First-principles data

Compound & Case & Functional & Remark & Harmonic frequency ω [1/cm] \\
\hline
α-cristobalite SiO2(101) with a single-silanol density of 4.9 nm⁻² & band of the In-O stretch of O bonded to Hf and In (one mode per cell) at the reacting site after the step Hf-O-H* + InMe3 → Hf-O-InMe2* + CH4 (earlier: HfCl4 binds at O-H and loses Cl as HCl, then H2O replaces the grafted group's Cl with OH, releasing HCl (three times)), 1.6 nm² surface cell & rev-vdW-DF2 & such values missed their lab check in r2SCAN+rVV10; the product may have lower forms; less sure, as it couples to atoms that were held & 431 \\